First-principles data

Crystal	Symmetry	System	Theory	Remark	Result
Sc2Ge2Te5	P-3m1	-	GW (G0W0@PBE)	-	calculated lowest direct bandgap 1.048 eV
SnS	-	sheet, isotropic in-plane strain of +3%	DFT (r2SCAN)	doubtful: it relaxed to a cell whose proportions differ from the given one's by over 8%	strain energy 9.737 meV per atom; mean in-plane stress (σ<sub>xx</sub> + σ<sub>yy</sub>)/2 (negative in compression) 1.083 N/m